First-principles data

[r2SCAN+rVV10] As2Se3 glass, reaction As-Se + H2 → As-H + H-Se of one molecule with one As-Se bond, at one 2.46 Å bond picked as typical, with the attacked As bonded to 3 Se, and the leaving Se to 1 Se and 1 As at an angle of 108° to the bond, in the product (remark: a learned potential made the glass): As–Se distance (attacked atom to leaving atom) = 4.00 Å, distance from the molecule-derived attacking H to the attacked As site = 1.53 Å, distance of the transferred hydrogen from the incoming molecule's attacking hydrogen = 3.62 Å, Se(leaving)–H(transferred) distance = 1.49 Å